Relaxed structures from a DFT study of these cases:
- interstitial B in V2N (P-31m)
- a neutral N vacancy in V2N (P-31m); the lowest of the inequivalent N sites
- B trapped at a vacancy of N in V2N (P-31m); the lowest of the inequivalent N sites
- a neutral V vacancy in V2N (P-31m)
- B trapped at a vacancy of V in V2N (P-31m)
- B migration by the interstitial mechanism in V2N (P-31m)

They can include metastable forms, forms that only their symmetry keeps from distorting, and reference structures, such as a clean host or a free molecule. Many lattices were held, and may come from another functional. Learned potentials proposed many of the starting structures, and made any amorphous part.

A supercell (1 B, 36 N and 72 V atoms), relaxed in r2SCAN:
109
Lattice="-4.8884 8.4669 4.5249 4.8884 8.4669 -4.5249 -9.7768 0 -4.5249" pbc="T T T"
V -3.236 8.457 -7.959
V -5.733 9.888 -7.986
V -5.714 7.039 -7.947
N -4.885 5.647 -6.787
N -7.328 7.06 -6.781
N -2.444 7.056 -6.787
V -4.114 9.838 -5.718
V -6.533 11.344 -5.717
V -6.504 5.664 -5.635
V -4.056 7.029 -5.629
V -6.551 8.474 -5.628
V -1.642 8.466 -5.638
N -7.323 4.238 -4.538
N -2.454 4.237 -4.509
N -4.889 8.45 -4.525
N 0 8.467 -4.524
B -4.888 11.289 -4.525
N -7.346 12.71 -4.524
V -8.139 2.792 -3.459
V -10.57 4.256 -3.457
V -5.708 1.428 -3.414
V -3.274 2.805 -3.404
V -5.682 4.233 -3.419
V -0.8 4.236 -3.405
V -8.151 5.67 -3.432
V -3.273 5.664 -3.412
V 1.621 5.667 -3.407
V -10.603 7.045 -3.413
V -5.721 7.029 -3.422
V -0.825 7.037 -3.42
V -8.136 8.466 -3.409
V -3.225 8.473 -3.424
V 1.646 8.462 -3.413
V -10.602 9.898 -3.423
V -0.82 9.889 -3.409
V -8.157 11.258 -3.421
V 1.609 11.273 -3.434
V -10.568 12.704 -3.413
V -0.783 12.698 -3.422
V -8.162 14.141 -3.42
V -3.283 14.138 -3.424
V -5.711 15.513 -3.41
V -5.663 9.837 -3.331
V -3.244 11.344 -3.33
V -5.757 12.686 -3.331
N -9.777 2.822 -2.404
N -7.326 1.406 -2.275
N -2.447 1.409 -2.262
N -4.895 2.823 -2.256
N 0.001 2.823 -2.262
N -4.892 5.647 -2.261
N 0.001 5.649 -2.262
N -9.777 5.653 -2.275
N -12.219 7.051 -2.257
N -7.332 7.056 -2.261
N -2.448 7.061 -2.268
N -12.217 9.877 -2.263
N 2.437 9.875 -2.276
N -9.771 11.292 -2.268
N 0.001 11.29 -2.263
N 0 14.107 -2.263
N -7.339 9.874 -2.248
N -2.437 9.874 -2.249
N -4.89 14.12 -2.249
N -4.888 11.289 -2.12
V -8.907 4.219 -1.194
V -4.062 1.43 -1.101
V -6.507 2.789 -1.101
V -1.622 2.808 -1.117
V -4.097 4.236 -1.112
V 0.8 4.235 -1.117
V -11.384 5.672 -1.101
V -6.504 5.673 -1.103
V -1.62 5.667 -1.118
V -8.955 7.045 -1.114
V -4.061 7.036 -1.101
V 0.826 7.037 -1.101
V -11.427 8.468 -1.104
V -6.542 8.457 -1.09
V -1.645 8.463 -1.11
V -8.957 9.896 -1.11
V -4.044 9.886 -1.067
V 0.821 9.89 -1.114
V -11.391 11.271 -1.118
V -6.525 11.259 -1.064
V -1.609 11.274 -1.092
V -8.983 12.7 -1.101
V -4.095 12.723 -1.066
V 0.783 12.699 -1.103
V -6.514 14.138 -1.09
V -1.62 14.13 -1.106
V -4.061 15.51 -1.109
N -7.318 4.241 0
N -2.452 4.24 -0.015
N -9.777 8.468 0
N -4.887 8.457 0.015
N 0.001 8.467 0
N -2.435 12.707 0.014
V -3.27 5.666 1.101
V -5.713 7.035 1.112
V -8.125 8.468 1.101
V -3.236 8.464 1.119
V -5.712 9.892 1.118
V -3.265 11.276 1.117
N -7.336 7.05 2.256
V -4.064 7.034 3.413
V -6.541 8.463 3.404
V -4.064 9.89 3.406
N -4.89 8.457 4.51

A supercell (1 B, 36 N and 72 V atoms), relaxed in r2SCAN:
109
Lattice="-4.8884 8.4669 4.5249 4.8884 8.4669 -4.5249 -9.7768 0 -4.5249" pbc="T T T"
V -3.24 8.443 -7.957
V -5.812 9.868 -8.027
V -5.716 7.028 -7.948
N -7.33 7.052 -6.78
V -4.04 9.889 -5.672
V -6.524 11.254 -5.671
V -6.497 5.668 -5.635
V -4.056 7.043 -5.634
V -6.54 8.468 -5.633
V -1.629 8.455 -5.646
N -7.318 4.243 -4.541
N -2.452 4.239 -4.508
N -4.892 8.472 -4.524
N -0.002 8.464 -4.524
N -4.887 11.287 -4.548
N -7.324 12.7 -4.524
N -2.448 12.691 -4.524
V -8.083 2.731 -3.501
V -10.543 4.333 -3.503
V -5.68 1.413 -3.4
V -3.268 2.803 -3.405
V -5.673 4.235 -3.42
V -0.798 4.235 -3.406
V -8.136 5.671 -3.431
V -3.275 5.666 -3.412
V 1.618 5.663 -3.407
V -5.715 7.049 -3.415
V -0.829 7.038 -3.42
V -10.603 7.073 -3.4
V 1.622 8.445 -3.4
V -8.118 8.476 -3.418
V -3.235 8.471 -3.421
V -10.597 9.901 -3.422
V -5.679 9.9 -3.362
V -0.835 9.897 -3.417
V -8.153 11.266 -3.42
V -3.29 11.296 -3.361
V 1.602 11.283 -3.431
V -10.563 12.703 -3.414
V -5.694 12.667 -3.362
V -0.803 12.691 -3.415
V -8.145 14.125 -3.414
V -3.276 14.127 -3.422
V -5.709 15.493 -3.419
B -9.777 2.822 -2.44
N -7.311 1.389 -2.276
N -4.886 2.823 -2.254
N 0.001 2.822 -2.26
N 0 5.648 -2.261
N -9.768 5.672 -2.276
N -4.897 5.651 -2.261
N -12.222 7.055 -2.255
N -7.329 7.064 -2.263
N -2.451 7.063 -2.266
N -12.216 9.878 -2.262
N -7.326 9.874 -2.252
N -2.443 9.883 -2.252
N 2.417 9.87 -2.275
N -9.766 11.292 -2.267
N -0.008 11.287 -2.263
N -9.766 14.116 -2.263
N -4.894 14.108 -2.252
N 0 14.099 -2.263
N -7.325 15.515 -2.263
N -2.447 15.511 -2.267
N -4.888 11.288 -2.103
V -4.055 1.429 -1.095
V -6.506 2.799 -1.106
V -1.623 2.809 -1.118
V -4.103 4.237 -1.111
V 0.801 4.235 -1.115
V -8.989 4.254 -1.146
V -11.392 5.664 -1.106
V -6.516 5.664 -1.108
V -1.625 5.668 -1.124
V -4.066 7.036 -1.102
V 0.823 7.031 -1.094
V -8.951 7.059 -1.121
V -11.429 8.473 -1.097
V -6.541 8.457 -1.09
V -1.65 8.463 -1.11
V -8.952 9.899 -1.11
V -4.039 9.883 -1.055
V 0.806 9.883 -1.121
V -11.385 11.274 -1.124
V -6.527 11.256 -1.055
V -1.608 11.273 -1.091
V -8.979 12.703 -1.103
V -4.095 12.725 -1.055
V 0.796 12.691 -1.107
V -6.513 14.137 -1.089
V -1.617 14.124 -1.105
V -4.059 15.503 -1.108
N -2.459 4.239 -0.017
N -9.773 8.465 0
N -4.889 8.455 0.016
N 0 8.47 0.001
N -2.433 12.704 0.016
V -3.275 5.67 1.101
V -5.713 7.03 1.113
V -8.123 8.461 1.103
V -3.236 8.467 1.12
V -5.712 9.891 1.118
V -3.264 11.273 1.117
N -7.334 9.874 2.263
V -4.062 7.026 3.413
V -6.539 8.456 3.398
V -4.064 9.888 3.408
N -4.885 8.449 4.507

A supercell (1 B, 36 N and 72 V atoms), relaxed in r2SCAN:
109
Lattice="-4.8884 8.4669 4.5249 4.8884 8.4669 -4.5249 -9.7768 0 -4.5249" pbc="T T T"
V -5.714 7.033 -7.952
V -3.229 8.454 -7.963
V -5.743 9.894 -8.002
V -4.034 6.995 -5.654
V -6.595 8.475 -5.657
V -4.087 9.949 -5.695
V -6.494 11.312 -5.694
V -6.504 5.662 -5.637
V -1.651 8.475 -5.63
N -7.325 4.238 -4.541
N -2.453 4.238 -4.506
B -4.889 8.467 -4.525
N -0.001 8.473 -4.523
N -4.889 11.321 -4.525
N -7.32 12.702 -4.522
N -2.46 12.7 -4.526
V -8.136 2.791 -3.468
V -10.572 4.273 -3.477
V -5.709 1.43 -3.415
V -3.272 2.801 -3.403
V -5.681 4.225 -3.424
V -0.798 4.232 -3.404
V -8.157 5.675 -3.441
V -3.274 5.661 -3.41
V 1.618 5.667 -3.409
V -5.744 6.994 -3.398
V -0.82 7.037 -3.424
V -10.608 7.053 -3.413
V -8.128 8.475 -3.419
V -3.181 8.476 -3.393
V 1.643 8.468 -3.411
V -10.603 9.897 -3.421
V -5.691 9.947 -3.356
V -0.823 9.905 -3.415
V -8.156 11.269 -3.419
V -3.286 11.311 -3.353
V 1.6 11.283 -3.436
V -10.563 12.7 -3.414
V -0.806 12.701 -3.416
V -8.144 14.127 -3.411
V -3.278 14.14 -3.42
V -5.708 15.507 -3.414
V -5.694 12.691 -3.348
N -9.787 2.84 -2.436
N -7.33 1.406 -2.277
N -2.448 1.408 -2.261
N -4.894 2.82 -2.256
N -4.892 5.638 -2.253
N 0 5.646 -2.262
N -9.778 5.657 -2.28
N -2.444 7.05 -2.256
N 2.442 7.049 -2.268
N -12.222 7.054 -2.259
N -7.349 7.062 -2.258
N -12.219 9.876 -2.263
N 2.434 9.902 -2.284
N -9.774 11.288 -2.267
N -0.001 11.298 -2.262
N -9.775 14.105 -2.27
N -0.001 14.106 -2.263
N -7.316 15.529 -2.267
N -7.336 9.874 -2.248
N -2.436 9.901 -2.24
N -4.89 14.123 -2.244
N -4.879 11.305 -2.088
V -8.975 4.226 -1.175
V -4.063 1.43 -1.102
V -6.511 2.801 -1.103
V -1.624 2.807 -1.117
V -4.103 4.232 -1.111
V 0.797 4.232 -1.118
V -11.39 5.675 -1.104
V -6.524 5.659 -1.111
V -1.619 5.667 -1.118
V -8.958 7.041 -1.112
V -4.064 7.031 -1.096
V 0.819 7.037 -1.099
V -11.429 8.468 -1.101
V -6.548 8.455 -1.089
V -1.643 8.468 -1.113
V -8.957 9.896 -1.111
V 0.821 9.906 -1.109
V -11.394 11.267 -1.117
V -6.529 11.258 -1.056
V -1.601 11.283 -1.089
V -8.985 12.691 -1.098
V 0.803 12.701 -1.107
V -6.509 14.143 -1.08
V -1.616 14.134 -1.103
V -4.058 15.518 -1.109
V -4.034 9.892 -1.048
V -4.094 12.739 -1.048
N -2.458 4.242 -0.017
N -9.777 8.469 0
N -4.891 8.457 0.013
N 0 8.473 -0.001
N -2.431 12.709 0.017
V -3.275 5.669 1.099
V -5.717 7.032 1.112
V -8.127 8.468 1.101
V -3.237 8.465 1.118
V -5.714 9.89 1.119
V -3.265 11.275 1.117
N -7.333 7.054 2.259
N -4.888 11.286 2.263
V -4.062 7.032 3.413
V -6.54 8.464 3.406
V -4.065 9.889 3.406
N -4.888 8.456 4.513

A supercell (1 B, 36 N and 72 V atoms), relaxed in r2SCAN:
109
Lattice="-4.8884 8.4669 4.5249 4.8884 8.4669 -4.5249 -9.7768 0 -4.5249" pbc="T T T"
V -3.212 8.46 -7.959
V -5.716 7.044 -7.938
V -5.691 9.853 -7.864
N -4.894 5.645 -6.787
N -7.334 7.053 -6.777
V -4.11 9.777 -5.733
V -6.586 11.37 -5.732
V -6.518 5.654 -5.635
V -4.056 7.017 -5.628
V -6.57 8.462 -5.615
V -1.629 8.455 -5.641
B -4.887 11.289 -4.675
N -9.771 0.005 -4.522
N -7.338 4.236 -4.521
N -2.456 4.238 -4.527
N -4.896 8.441 -4.525
N 0.002 8.46 -4.523
N -7.35 12.72 -4.523
N -9.776 2.822 -4.385
V -5.699 1.423 -3.408
V -3.277 2.809 -3.416
V -5.685 4.229 -3.411
V -0.796 4.252 -3.446
V -8.164 5.688 -3.432
V -3.267 5.661 -3.416
V 1.627 5.668 -3.417
V -5.717 7.027 -3.418
V -0.822 7.032 -3.41
V -10.603 7.053 -3.407
V -8.139 8.476 -3.415
V -3.227 8.47 -3.426
V 1.638 8.457 -3.407
V -10.607 9.896 -3.409
V -5.669 9.859 -3.373
V -0.826 9.881 -3.415
V -8.158 11.261 -3.423
V -3.259 11.327 -3.373
V 1.601 11.252 -3.434
V -10.572 12.699 -3.417
V -5.735 12.68 -3.372
V -0.782 12.703 -3.417
V -8.165 14.138 -3.417
V -3.277 14.136 -3.426
V -5.7 15.51 -3.416
V -8.131 2.845 -3.34
V -10.619 4.236 -3.342
N -7.312 1.403 -2.261
N -2.44 1.422 -2.26
N -4.886 2.821 -2.252
N -4.885 5.64 -2.261
N 0.009 5.636 -2.261
N -9.78 5.665 -2.262
N -12.221 7.058 -2.253
N -7.33 7.056 -2.267
N -2.443 7.054 -2.264
N -7.333 9.877 -2.26
N -2.443 9.876 -2.262
N 2.427 9.864 -2.262
N -9.778 11.29 -2.264
N 0 11.291 -2.268
N -4.887 14.113 -2.262
N -7.333 15.521 -2.268
N -4.888 11.289 -2.162
V -8.855 4.252 -1.208
V -4.052 1.425 -1.101
V -6.487 2.779 -1.09
V -1.591 2.824 -1.131
V -4.081 4.229 -1.111
V 0.799 4.2 -1.13
V -11.385 5.691 -1.091
V -6.492 5.68 -1.101
V -1.61 5.662 -1.1
V -4.055 7.034 -1.105
V 0.816 7.031 -1.101
V -8.953 7.06 -1.116
V -11.427 8.478 -1.102
V -6.539 8.463 -1.108
V -1.648 8.466 -1.112
V -8.953 9.896 -1.111
V -4.052 9.885 -1.091
V 0.805 9.883 -1.116
V -11.398 11.263 -1.098
V -6.521 11.266 -1.089
V -1.615 11.273 -1.111
V -8.987 12.696 -1.106
V -4.089 12.716 -1.092
V 0.773 12.704 -1.102
V -6.51 14.131 -1.11
V -1.62 14.136 -1.109
V -4.062 15.505 -1.111
N -7.305 4.239 0
N -2.442 4.226 0.003
N -9.772 8.471 0.001
N -4.885 8.453 -0.001
N -0.006 8.469 0.002
N -2.433 12.709 -0.002
V -3.263 5.663 1.11
V -5.713 7.041 1.11
V -8.123 8.472 1.113
V -3.237 8.458 1.111
V -5.727 9.884 1.08
V -3.251 11.265 1.08
N -4.888 11.289 2.144
N -4.884 5.649 2.263
N -7.331 7.058 2.261
N -2.455 9.876 2.265
V -4.065 7.051 3.414
V -6.542 8.474 3.426
V -4.093 9.909 3.395

A supercell (1 B, 36 N and 72 V atoms), relaxed in r2SCAN:
109
Lattice="-4.8884 8.4669 4.5249 4.8884 8.4669 -4.5249 -9.7768 0 -4.5249" pbc="T T T"
V -5.781 9.873 -7.968
V -5.718 7.036 -7.935
V -3.242 8.454 -7.946
B -4.888 11.28 -6.787
V -6.508 5.67 -5.625
V -4.058 7.036 -5.642
V -6.534 8.455 -5.631
V -1.628 8.46 -5.646
V -3.995 9.874 -5.607
V -6.545 11.204 -5.592
N -7.335 4.235 -4.524
N -9.774 8.462 -4.521
N -4.886 8.46 -4.525
N 0 8.479 -4.525
N -7.329 12.701 -4.525
N -9.766 5.654 -4.389
V -8.119 2.739 -3.456
V -5.688 1.41 -3.405
V -3.264 2.797 -3.419
V -5.676 4.236 -3.417
V -0.795 4.21 -3.447
V -10.663 4.287 -3.362
V -3.275 5.655 -3.42
V 1.635 5.664 -3.442
V -5.699 7.043 -3.412
V -0.843 7.044 -3.445
V -8.097 8.478 -3.44
V -3.241 8.463 -3.41
V 1.628 8.46 -3.405
V -10.603 9.893 -3.414
V -5.702 9.896 -3.422
V -0.838 9.897 -3.421
V -8.152 11.277 -3.413
V -3.274 11.273 -3.424
V 1.607 11.271 -3.42
V -10.565 12.701 -3.419
V -5.686 12.731 -3.394
V -0.799 12.706 -3.407
V -8.155 14.137 -3.424
V -3.295 14.116 -3.395
V -5.68 15.491 -3.398
V -8.126 5.612 -3.334
V -10.577 7.089 -3.339
N -0.003 5.641 -2.381
N -7.309 1.399 -2.268
N -4.881 2.823 -2.264
N 0.008 2.829 -2.259
N -4.885 5.648 -2.26
N -2.442 7.045 -2.264
N -7.314 7.068 -2.266
N 2.433 7.052 -2.259
N -12.223 9.878 -2.254
N -7.33 9.877 -2.272
N -2.447 9.877 -2.262
N 2.422 9.867 -2.257
N -9.777 11.285 -2.263
N -4.895 11.296 -2.267
N -0.006 11.29 -2.261
N -9.777 14.11 -2.263
N -7.321 15.519 -2.267
N -2.446 15.513 -2.262
N -4.885 14.108 -2.145
V -8.889 4.289 -1.163
V -11.428 5.612 -1.19
V -8.976 7.089 -1.185
V -4.05 1.431 -1.102
V -6.495 2.805 -1.106
V -1.614 2.806 -1.103
V -4.089 4.239 -1.118
V 0.8 4.264 -1.131
V -1.592 5.649 -1.13
V -6.475 5.693 -1.089
V -4.055 7.049 -1.105
V 0.793 7.023 -1.128
V -11.456 8.479 -1.087
V -6.526 8.477 -1.115
V -1.659 8.459 -1.1
V -8.949 9.895 -1.112
V -4.068 9.897 -1.115
V 0.8 9.876 -1.121
V -11.401 11.277 -1.111
V -6.515 11.266 -1.113
V -1.624 11.264 -1.109
V -8.986 12.701 -1.109
V -4.092 12.677 -1.079
V 0.788 12.702 -1.105
V -6.523 14.131 -1.083
V -1.613 14.123 -1.106
V -4.045 15.511 -1.08
N -9.787 5.654 -0.136
N -7.312 4.242 0.009
N -2.464 4.241 -0.01
N -9.778 8.463 -0.005
N -4.888 8.473 0
N -7.344 12.69 -0.002
N -2.432 12.69 0.001
N -0.001 16.927 -0.001
V -3.3 5.691 1.09
V -5.72 7.049 1.106
V -8.117 8.46 1.1
V -3.25 8.476 1.116
V -5.708 9.897 1.116
V -3.261 11.265 1.111
N -4.891 5.647 2.26
N -2.462 7.067 2.266
N -7.33 9.878 2.262
V -4.078 7.044 3.411
V -6.535 8.463 3.408
V -4.075 9.896 3.421

A supercell (1 B, 35 N and 72 V atoms), relaxed in r2SCAN:
108
Lattice="-4.8884 8.4669 4.5249 4.8884 8.4669 -4.5249 -9.7768 0 -4.5249" pbc="T T T"
V -5.717 7.04 -7.939
V -3.239 8.465 -7.945
V -5.717 9.898 -7.944
N -4.888 5.646 -6.788
N -4.885 11.281 -6.791
V -6.507 5.668 -5.63
V -4.061 7.035 -5.631
V -6.536 8.467 -5.633
V -1.653 8.465 -5.63
V -4.059 9.893 -5.634
V -6.502 11.263 -5.63
N -7.329 4.234 -4.524
N -2.445 4.235 -4.525
N -4.887 8.465 -4.526
N -0.002 8.465 -4.524
N 4.883 8.471 -4.521
N -7.335 12.694 -4.521
N -2.445 12.696 -4.525
V -10.557 6.984 -3.453
V -5.71 1.431 -3.416
V -8.154 2.794 -3.424
V -3.267 2.805 -3.418
V -10.576 4.227 -3.418
V -5.677 4.231 -3.418
V -0.795 4.238 -3.418
V -8.135 5.652 -3.406
V -3.27 5.665 -3.42
V 1.617 5.669 -3.421
V -5.71 7.035 -3.419
V -0.828 7.036 -3.418
V -8.119 8.465 -3.418
V -3.237 8.466 -3.42
V 1.647 8.468 -3.417
V -10.595 9.894 -3.417
V -5.714 9.894 -3.42
V -0.83 9.893 -3.417
V -8.158 11.268 -3.417
V -3.275 11.267 -3.419
V 1.613 11.264 -3.419
V -10.565 12.707 -3.425
V -5.684 12.696 -3.413
V -0.817 12.684 -3.404
V -8.157 14.129 -3.418
V -3.28 14.13 -3.425
V -5.714 15.505 -3.419
N -7.33 1.408 -2.263
N -2.445 1.41 -2.262
N -4.886 2.82 -2.263
N -0.005 2.829 -2.259
N -9.755 5.63 -2.263
N -4.886 5.644 -2.262
N -0.001 5.646 -2.262
N -7.324 7.056 -2.26
N -2.445 7.055 -2.261
N 2.444 7.057 -2.263
N -7.332 9.877 -2.263
N -2.447 9.875 -2.262
N 2.444 9.878 -2.262
N -9.772 11.296 -2.265
N -4.891 11.287 -2.262
N -0.004 11.281 -2.259
N -4.891 14.111 -2.263
N -0.022 14.098 -2.262
N -7.332 15.522 -2.264
N -2.454 15.523 -2.265
V -4.064 1.426 -1.106
V -6.503 2.799 -1.105
V -1.619 2.8 -1.107
V -8.961 4.218 -1.121
V -4.094 4.229 -1.112
V 0.787 4.24 -1.1
V -11.328 5.649 -1.073
V -6.498 5.663 -1.1
V -1.621 5.662 -1.107
V -8.95 7.043 -1.11
V -4.062 7.037 -1.105
V 0.828 7.04 -1.11
V -11.45 8.532 -1.073
V -6.542 8.467 -1.106
V -1.65 8.465 -1.106
V -8.949 9.903 -1.108
V -4.068 9.897 -1.11
V 0.827 9.897 -1.106
V -11.393 11.296 -1.119
V -6.51 11.271 -1.106
V -1.623 11.261 -1.101
V -8.983 12.705 -1.107
V -4.1 12.697 -1.107
V 0.798 12.694 -1.107
V -6.508 14.131 -1.105
V -1.643 14.118 -1.12
V -4.067 15.501 -1.105
N -2.442 4.226 -0.004
N -9.77 8.467 0.002
N -4.896 8.467 -0.002
N 0.004 8.471 -0.003
N -2.448 12.701 0
V -3.338 5.65 1.072
V -5.716 7.044 1.11
V -8.124 8.467 1.106
V -3.216 8.532 1.074
V -5.717 9.903 1.108
V -3.272 11.297 1.12
B -2.444 7.055 2.262
N -2.445 9.903 2.263
V -6.547 8.464 3.418
V -4.071 9.893 3.417
V -4.109 6.984 3.453

A supercell (1 B, 35 N and 72 V atoms), relaxed in r2SCAN:
108
Lattice="-4.8884 8.4669 4.5249 4.8884 8.4669 -4.5249 -9.7768 0 -4.5249" pbc="T T T"
V -5.742 6.989 -7.922
V -3.182 8.467 -7.922
V -5.742 9.945 -7.922
V -6.507 5.662 -5.631
V -4.06 7.031 -5.628
V -6.546 8.466 -5.627
V -1.651 8.466 -5.631
V -4.06 9.901 -5.628
V -6.507 11.27 -5.63
N -7.331 4.237 -4.523
N -2.444 4.233 -4.525
N -4.888 8.466 -4.529
N -0.004 8.466 -4.523
N -7.331 12.696 -4.523
V -5.707 1.437 -3.423
V -8.154 2.811 -3.415
V -3.273 2.808 -3.418
V -10.568 4.243 -3.421
V -5.68 4.239 -3.415
V -0.795 4.238 -3.419
V -8.154 5.668 -3.416
V -3.271 5.666 -3.421
V 1.609 5.66 -3.423
V -10.597 7.037 -3.418
V -5.713 7.037 -3.419
V -0.831 7.039 -3.415
V -8.123 8.466 -3.421
V -3.238 8.466 -3.419
V 1.642 8.467 -3.415
V -10.597 9.897 -3.419
V -5.714 9.896 -3.421
V -0.831 9.895 -3.416
V -8.154 11.266 -3.415
V -3.271 11.268 -3.42
V 1.609 11.274 -3.422
V -10.568 12.69 -3.422
V -5.68 12.694 -3.415
V -0.795 12.695 -3.419
V -8.154 14.123 -3.416
V -3.273 14.126 -3.419
V -5.706 15.498 -3.422
N -7.326 1.424 -2.254
N -2.451 1.424 -2.269
N -9.769 2.834 -2.254
N -4.888 2.828 -2.262
N -0.008 2.834 -2.269
N -9.771 5.648 -2.262
N -4.888 5.649 -2.262
N -0.006 5.647 -2.262
N -12.207 7.056 -2.268
N -7.328 7.058 -2.262
N -2.448 7.058 -2.262
N 2.429 7.056 -2.255
N -12.207 9.877 -2.268
N -7.328 9.875 -2.262
N -2.448 9.875 -2.262
N 2.43 9.877 -2.254
N -9.771 11.285 -2.262
N -4.888 11.284 -2.262
N -0.006 11.286 -2.262
N -9.769 14.099 -2.255
N -4.888 14.105 -2.262
N -0.008 14.099 -2.269
N -7.326 15.509 -2.255
N -2.451 15.509 -2.269
V -4.07 1.436 -1.102
V -6.503 2.807 -1.104
V -1.623 2.81 -1.107
V -8.981 4.238 -1.105
V -4.096 4.239 -1.108
V 0.791 4.243 -1.102
V -11.386 5.659 -1.102
V -6.506 5.665 -1.103
V -1.623 5.667 -1.109
V -8.945 7.038 -1.108
V -4.063 7.037 -1.104
V 0.82 7.035 -1.104
V -11.42 8.466 -1.107
V -6.538 8.466 -1.105
V -1.653 8.466 -1.104
V -8.945 9.894 -1.109
V -4.063 9.895 -1.105
V 0.82 9.897 -1.104
V -11.386 11.273 -1.101
V -6.505 11.267 -1.103
V -1.623 11.265 -1.108
V -8.982 12.695 -1.105
V -4.097 12.694 -1.108
V 0.791 12.69 -1.102
V -6.504 14.125 -1.105
V -1.623 14.122 -1.108
V -4.069 15.496 -1.1
B 0 0.001 0.001
N -7.333 4.233 0.001
N -2.446 4.237 -0.001
N -9.772 8.467 -0.001
N -4.888 8.466 0.005
N 0 8.466 0.001
N -2.446 12.696 -0.001
V -3.27 5.663 1.107
V -5.717 7.032 1.104
V -8.126 8.467 1.108
V -3.232 8.467 1.105
V -5.717 9.902 1.102
V -3.269 11.271 1.108
V -4.035 6.989 3.399
V -6.593 8.467 3.398
V -4.035 9.944 3.398

A supercell (1 B, 36 N and 71 V atoms), relaxed in r2SCAN:
108
Lattice="-4.8884 8.4669 4.5249 4.8884 8.4669 -4.5249 -9.7768 0 -4.5249" pbc="T T T"
V -5.702 7.054 -7.986
V -3.299 8.454 -7.973
V -5.738 9.928 -7.926
N -2.443 7.058 -6.778
V -6.5 5.662 -5.652
V -4.061 7.036 -5.641
V -6.543 8.457 -5.633
V -1.649 8.469 -5.642
V -4.059 9.892 -5.633
V -6.505 11.245 -5.625
N -7.327 4.245 -4.526
N -9.789 8.451 -4.502
N -4.888 8.462 -4.528
N -0.005 8.464 -4.529
N -7.345 12.663 -4.536
N -2.438 12.69 -4.522
V -5.746 15.501 -3.459
V -5.72 1.431 -3.42
V -8.156 2.808 -3.421
V -3.269 2.805 -3.422
V -10.564 4.241 -3.423
V -5.675 4.237 -3.425
V -0.789 4.233 -3.414
V -8.153 5.671 -3.421
V -3.266 5.662 -3.42
V 1.615 5.66 -3.42
V -5.711 7.037 -3.417
V -0.827 7.038 -3.416
V -8.134 8.464 -3.409
V -3.239 8.46 -3.416
V 1.645 8.463 -3.418
V -10.615 9.905 -3.418
V -5.709 9.89 -3.419
V -0.83 9.882 -3.406
V -8.16 11.255 -3.421
V -3.271 11.259 -3.417
V 1.617 11.275 -3.422
V -10.567 12.716 -3.429
V -5.685 12.693 -3.415
V -0.79 12.661 -3.433
V -8.119 14.12 -3.434
V -3.263 14.125 -3.413
V -10.623 7.062 -3.329
N -7.343 1.401 -2.281
N -2.445 1.418 -2.261
N -9.775 2.827 -2.261
N -4.886 2.828 -2.266
N 0 2.824 -2.256
N -9.736 5.637 -2.264
N -4.884 5.643 -2.265
N -0.006 5.649 -2.258
N -7.32 7.056 -2.26
N -2.444 7.054 -2.261
N 2.453 7.058 -2.28
N -7.323 9.876 -2.262
N -2.448 9.867 -2.252
N 2.428 9.873 -2.256
N -9.774 11.297 -2.27
N -4.883 11.28 -2.26
N -0.003 11.27 -2.256
N -9.768 14.124 -2.289
N -4.891 14.122 -2.278
N -0.015 14.093 -2.275
N -12.319 7.053 -2.067
V -11.283 8.524 -1.165
V -4.066 1.435 -1.103
V -6.511 2.8 -1.124
V -1.625 2.818 -1.108
V -8.962 4.214 -1.107
V -4.099 4.239 -1.093
V 0.796 4.24 -1.106
V -11.356 5.545 -1.133
V -6.499 5.657 -1.1
V -1.622 5.667 -1.101
V -8.917 7.029 -1.095
V -4.064 7.034 -1.111
V 0.822 7.038 -1.098
V -6.525 8.469 -1.102
V -1.658 8.456 -1.084
V -8.93 9.92 -1.101
V -4.062 9.888 -1.097
V 0.819 9.883 -1.096
V -11.389 11.292 -1.109
V -6.499 11.275 -1.106
V -1.629 11.263 -1.103
V -8.978 12.71 -1.114
V -4.086 12.702 -1.12
V 0.758 12.708 -1.137
V -6.503 14.129 -1.116
V -1.59 14.137 -1.109
V -4.062 15.498 -1.109
B -12.614 7.056 -0.509
N -0.059 0.057 0.007
N -2.45 4.25 0.013
N -4.879 8.447 0.018
N -9.736 8.476 0.014
N -7.328 12.702 -0.001
N -2.447 12.704 -0.004
V -5.704 6.979 1.097
V -3.227 8.435 1.127
V -8.114 8.466 1.121
V -5.701 9.877 1.122
V -3.271 11.269 1.112
V -3.262 5.667 1.178
N -7.309 7.058 2.272
N -2.466 9.882 2.282
V -6.537 8.481 3.433
V -4.077 9.913 3.445
